DFT results

* CsMo₂SbO₈ [Pcc2]: r²SCAN theoretical Eg 2.86 eV
* SrCaAs2 [P-62m]: GW (G₀W₀@r2SCAN) theoretical Eg 1.04 eV
* RbCuMgSe2 [I-4m2]: HSE theoretical Eg 2.45 eV
* BeAuScS₃ [P3m1]: HSE theoretical Eg 1.88 eV